First-principles data

With SevenNet-l3i5 (machine-learned potential), we obtain for Ti2ZrRuN4 [P-6m2] a volume per atom of 11 A^3/atom. With BLYP, we obtain for antiperovskite Ti3AlN (+3.6% strain applied along the [001] axis) (remark: doubtful) an E_strain of 0.304 meV per atom. With r2SCAN, we obtain for MnNbCo4 [F-43m] a ΔH_f of -0.2 eV atom⁻¹. With PBEsol, we obtain for VTaSiC3 [P3m1] (-1% strain applied along the [1-100] axis) a volume per atom of 12 A^3/atom. Calculations on Sc2S3 [Fddd] ((001) in-plane biaxial strain of +1.2%) with r2SCAN (remark: doubtful) yield an electron band mass of 0.51 m_0. With PBEsol, we obtain for Mg2SiTe4 [I-42m] a calculated E_gap of 1.5 eV. Calculations on K2TaBr6 [Fm-3m] (-1.2% strain applied along the [110] axis) with HSE06 (remark: doubtful: the cells may be in different spin or electronic states, so their differences needn't come from the stated change) yield a volume per atom of 33 A^3/atom. With HSE06, we obtain for FePd3Pt5 [Imm2] (spins ferromagnetic) a volume per atom of 15 A^3/atom. Calculations on Ta5Nb4 [Fmmm] (-1.5% strain applied along the [010] axis) with HSE06 yield a N(E) within ~0.2 eV of E_F of 1.053 states/eV per atom, an E_strain of 2.339 meV per atom and an applied uniaxial stress (σ > 0 for tension) of -2.634 GPa. Calculations on FeGa12 [Im-3] with PBEsol yield a ΔH_f of 0.0 eV atom⁻¹. With PBEsol+SOC, we obtain for VFeNi2 [P4/mmm] (-0.5% biaxial strain in the (001) plane) (remark: doubtful) a N(E) within ~0.2 eV of E_F of 0.790 states/eV per atom, a maximum site-projected spin moment of 1.401 μ_B and a maximum absolute local orbital moment of 0.045 μ_B. Measurements on unstrained Nb5Se4 (Ti5Te4 type, I4/m) find a = 9.868, c = 3.447 Å (single crystal, single-crystal X-ray diffraction). With r2SCAN, we obtain for Nb5Se4 [I4/m] ((110) in-plane biaxial strain of +1%) a lattice parameter c of 3.483 angstrom, a ρ of 7.511 g cm⁻³, an avg. NN distance r_NN of 2.644 angstrom, a shortest bond length from Se to its first coordination sphere of 2.621 angstrom, a maximum distance from Se to its first-shell neighbors of 2.875 angstrom and a strain perpendicular to the (110) plane of -0.808 %.